DFT-r2SCAN predicts that Li2B4O7 in C2, monoclinic has a calculated band gap of 5.74 eV. Measurements on Li2B4O7 (I41cd) find an optical gap of 7.3 eV (absorption edge).
r2SCAN+rVV10 gives MgSe in P42/mnm a calculated band gap of 3.24 eV. As measured, MgSe (zincblende, F-43m) has a band gap of 4.0 eV.
G0W0 from r2SCAN, before the exciton predicts that YH2Cl in P21/m, monoclinic has a calculated QP gap Eg (G₀W₀, no e–h interaction) of 5.04 eV.
r2SCAN+U gives K2LiNi3O8 in R-3m, rhombohedral a calculated density of 3.80 g/cc, an energy relative to the most stable decomposition products of 112 meV per atom and a D(EF) of 0.33 per eV per atom.